When a Ti dopant on a Mo site (Ti_{Mo}) in cubic Ni₅Mo [F-43m] (1 out of 4) is calculated with DFT (r2SCAN), the density of states within about 0.4 eV of the Fermi energy is 0.895 states/eV per atom.
When an Al dopant on a Ge site (Al_{Ge}) in hexagonal Ni₅Ge₃ [P6₃/mcm] (1 out of 12) is calculated with hybrid DFT (HSE06), the density of states within about 0.4 eV of the Fermi energy is 0.260 states/eV per atom.
When a neutral Sn vacancy in PtCuZn3Sn2 [P63/mmc] (42-atom cell) is calculated with hybrid DFT (HSE06), the density of states within about 0.4 eV of the Fermi energy is 0.225 states/eV per atom.
When the neutral Se vacancy (V_{Se}) (site 1 of 4) in monoclinic Ti₅RbSe₈ [C2/m] (28-atom simulation cell) is calculated with HISS, the density of states within about 0.4 eV of the Fermi energy is 0.272 states/eV per atom.
When a Na dopant on a Si site (Na_{Si}) in hexagonal TaSi₂ (with 16.7% sodium) is calculated with r²SCAN-L, the density of states within about 0.4 eV of the Fermi energy is 0.456 states/eV per atom.
When neutral Ni on the Pt site (Ni_{Pt}) in cubic Ni₄PtZr [F-43m] (24-atom simulation cell) is calculated with DFT (r2SCAN), the density of states within about 0.4 eV of the Fermi energy is 1.075 states/eV per atom.
We ran HSE03 on Ni substituting for Cu in ScCu4In [F-43m] (1 in 16) and found that its density of states within about 0.4 eV of the Fermi energy is 0.303 states/eV per atom.
When an Ir dopant on a Cr site (Ir_{Cr}) in C11b AlCr₂ (1 out of 18) is calculated with DFT (r2SCAN), the density of states within about 0.4 eV of the Fermi energy is 0.651 states/eV per atom.
When the neutral Ba vacancy (V_{Ba}) in tetragonal AlGa₂ZnBa [I-4m2] (25-atom simulation cell) is calculated with hybrid DFT (HSE06), the density of states within about 0.4 eV of the Fermi energy is 0.326 states/eV per atom.
When orthorhombic Sn₄Zn₃AgCa₂ [C222] is calculated with DFT (r2SCAN), the density of states within about 0.4 eV of the Fermi energy is 0.232 states/eV per atom.
We ran DFT (r2SCAN) on a Bi dopant on a Cu site (Bi_{Cu}) in orthorhombic CuSr₂O₃ [Immm] (1 out of 5) (remark: doubtful: the average over energy may be far from the value at the Fermi level itself, and can even change the other way) and found that its density of states within about 0.4 eV of the Fermi energy is 0.151 states/eV per atom.
When monoclinic Hf₃Pd₂Si₄ [C2/m] is calculated with hybrid DFT (HSE06), the density of states within about 0.4 eV of the Fermi energy is 0.279 states/eV per atom.
We ran DFT (PBEsol) on orthorhombic ZnRuNi₅Hf [Amm2] and found that its density of states within about 0.4 eV of the Fermi energy is 1.082 states/eV per atom, its Voigt–Reuss–Hill shear modulus is 58.48 GPa, its polycrystalline Young's modulus (Hill) is 160.2 GPa, its highest Γ-point phonon frequency of the simulation cell is 274.8 cm⁻¹, its alloy formation enthalpy from the P-6m2 parent compounds HfNi₆Zn and HfRu₆Zn is 29.88 meV atom⁻¹ and its ν_H is 0.369.
When BaAg2 [Cmmm] is calculated with hybrid DFT (HSE06) (remark: doubtful), the density of states within about 0.4 eV of the Fermi energy is 0.343 states/eV per atom.
When Nb substituting for Ta (site 2 of 4) in Ta7Mo [P2/m] (1 in 28) is calculated with MGGAC, the density of states within about 0.4 eV of the Fermi energy is 1.113 states/eV per atom.
When a Mg dopant on a Pt site (Mg_{Pt}) in orthorhombic PtSi [Pnma] (1 out of 16) is calculated with DFT (PBEsol), the density of states within about 0.4 eV of the Fermi energy is 0.262 states/eV per atom.
When a Te dopant on a P site (Te_{P}) in orthorhombic CuMgPI [Pmm2] (with 12.5% tellurium) is calculated with DFT-LDA, the density of states within about 0.4 eV of the Fermi energy is 0.435 states/eV per atom.
When rhombohedral Ti₄Hf₃N₇ [R3m] is calculated with r²SCAN+SOC, the density of states within about 0.4 eV of the Fermi energy is 0.377 states/eV per atom.
When tetragonal W₅Ta₂Ti [I4/mmm] is calculated with DFT (r2SCAN), the density of states within about 0.4 eV of the Fermi energy is 0.828 states/eV per atom.
When a neutral Si vacancy in SrAl3Si [I4mm] (45-atom cell) is calculated with DFT (PBEsol), the density of states within about 0.4 eV of the Fermi energy is 0.367 states/eV per atom.
We ran optPBE-vdW on neutral Al on the Zr site (Al_{Zr}) in tetragonal AlZrHf₂ [P4/mmm] (32-atom simulation cell) and found that its density of states within about 0.4 eV of the Fermi energy is 0.837 states/eV per atom.
We ran r²SCAN-L on a Sn dopant on an In site (Sn_{In}) in L12 InNi₃ (1 out of 8) and found that its density of states within about 0.4 eV of the Fermi energy is 0.902 states/eV per atom, its spin polarisation near the Fermi level is -33.79 %, its total magnetic moment per cell is 5.474 μ_B and its maximum local spin moment is 0.268 μ_B.
We ran r²SCAN+D3(BJ) on orthorhombic VCl₂I [Amm2] (remark: doubtful: the average over energy may be far from the value at the Fermi level itself, and can even change the other way) and found that its density of states within about 0.4 eV of the Fermi energy is 0.349 states/eV per atom.
When tetragonal Rh₃Ti₂Y [P4/mmm] is calculated with DFT (PBEsol), the density of states within about 0.4 eV of the Fermi energy is 0.810 states/eV per atom.